1. BiTaO₄ (#8): r2SCAN+D3(BJ) (remark: without LO-TO splitting) highest Γ-point phonon frequency 760 cm^-1
2. Li₇O₂Cl₃ (#139): vdW-DF3-opt1 (remark: without LO-TO splitting) highest Γ-point phonon frequency 598 cm^-1
3. LaTiPt₂Zn (#119), +0.75% biaxial strain in the (100) plane: DFT (PBEsol) (remark: without LO-TO splitting) highest Γ-point phonon frequency 228 cm^-1
4. MgGeP₂ (#115): PET-OMat-S (machine-learned potential) (remark: without LO-TO splitting) highest Γ-point phonon frequency 371 cm^-1
5. Cr3Si-type V₃Pt, -0.75% uniaxial strain along [110]: DFT (PBEsol) (remark: without LO-TO splitting) highest Γ-point phonon frequency 296 cm^-1
6. MoInO₄ (#65): DFT-LDA (remark: without LO-TO splitting) highest Γ-point phonon frequency 795 cm^-1
7. CuIn₄ (#221): PET-OMat-S (machine-learned potential) (remark: without LO-TO splitting) highest Γ-point phonon frequency 225 cm^-1
8. KSr₂O₆I (#148): r2SCAN meta-GGA (remark: without LO-TO splitting) highest Γ-point phonon frequency 714 cm^-1
9. Ag₂ZnSiTe₄ (#82), on the lattice of Ag2ZnTiTe4: r2SCAN meta-GGA (remark: without LO-TO splitting) highest Γ-point phonon frequency 325 cm^-1
10. Pb₂CdS₃ (#164): PET-OMat-S (machine-learned potential) (remark: without LO-TO splitting) highest Γ-point phonon frequency 228 cm^-1
11. NaHg2GaS4 (I-42m): BLYP (remark: without LO-TO splitting) highest Γ-point phonon frequency 307 cm^-1
12. Zr3SeS (Cmcm): r2SCAN meta-GGA (remark: without LO-TO splitting) highest Γ-point phonon frequency 290 cm^-1